* H$_3$Si–NH$_2$ bond insertion by Al(CH$_3$): CCSD(T) at the basis limit binding energy of the complex 28.64 kJ/mol, insertion barrier 32.81 kJ/mol, reaction energy -164.56 kJ/mol
* H$_3$Si–SH bond insertion by Al(CH$_3$): MP2 (PySCF) binding energy of the complex 15.85 kJ/mol, insertion barrier 42.01 kJ/mol, reaction energy -182.44 kJ/mol
* H$_3$Si–NH$_2$ bond insertion by BF: OrbMol (a learned potential, on PBE0 structures) binding energy of the complex 3.79 kJ/mol, insertion barrier 15.64 kJ/mol, reaction energy -257.86 kJ/mol
* the insertion of AlCl into H3Si-NHSiH3: CCSD(T) at the basis limit binding energy of the complex 21.30 kJ/mol, insertion barrier 68.41 kJ/mol, reaction energy -118.98 kJ/mol
* the insertion of CF(OH) into H3Si-NH2: OrbMol (a learned potential, on PBE0 structures) binding energy of the complex -63.82 kJ/mol, insertion barrier 52.82 kJ/mol, reaction energy -121.40 kJ/mol
* H$_3$Si–NH$_2$ bond insertion by Al(NH$_2$): OrbMol (a learned potential, on PBE0 structures) binding energy of the complex 22.77 kJ/mol, insertion barrier 59.67 kJ/mol, reaction energy -129.49 kJ/mol
* reaction in which SiH(NH$_2$) inserts into the bond between H$_3$Si and iodine: OrbMol (a learned potential, on PBE0 structures) binding energy of the complex 12.74 kJ/mol, insertion barrier 15.88 kJ/mol, reaction energy -155.86 kJ/mol
* reaction in which BCl inserts into the bond between ClH$_2$Si and chlorine: OrbMol (a learned potential, on PBE0 structures) binding energy of the complex 2.14 kJ/mol, insertion barrier 2.72 kJ/mol, reaction energy -223.48 kJ/mol
* H$_3$Ge–NH$_2$ bond insertion by SiF(NH$_2$): OrbMol (a learned potential, on PBE0 structures) binding energy of the complex 39.00 kJ/mol, insertion barrier 15.90 kJ/mol, reaction energy -194.36 kJ/mol
* ClH$_2$Si–AsH$_2$ bond insertion by N(NH$_2$): MP2 (PySCF) binding energy of the complex 27.81 kJ/mol, insertion barrier -38.54 kJ/mol, reaction energy -235.91 kJ/mol
* reaction in which SiCl(CH$_3$) inserts into the bond between H$_3$Si and chlorine: OrbMol (a learned potential, on PBE0 structures) binding energy of the complex 19.51 kJ/mol, insertion barrier 10.21 kJ/mol, reaction energy -184.45 kJ/mol